First-principles data

harmonic transition-state theory on r2SCAN+rVV10//rev-vdW-DF2 run on the reaction CCCHO* → HCO* + C2* on Mo(111) (remark: the same calculation in rev-vdW-DF2 missed its lab check on barriers) finished: log10 of the forward rate coefficient in s⁻¹ at 200 °C = 9.6, log10 of the forward rate coefficient in s⁻¹ at 300 °C = 10.3, log10 of the forward rate coefficient in s⁻¹ at 400 °C = 10.7, 300 °C reverse rate constant per site at unit coverages, log10(k/s⁻¹) = 9.5
harmonic transition-state theory on rev-vdW-DF2 run on dissociation of adsorbed Ru(CH₃CH) into Ru* and CH₃CH* on Ru(101̄1) (remark: this method missed its lab check on barriers; an earlier saddle may be higher) finished: log10 of the forward rate coefficient in s⁻¹ at 200 °C = 10.3, log10 of the forward rate coefficient in s⁻¹ at 300 °C = 10.7, log10 of the forward rate coefficient in s⁻¹ at 400 °C = 11.1, 300 °C reverse rate constant per site at unit coverages, log10(k/s⁻¹) = 8.1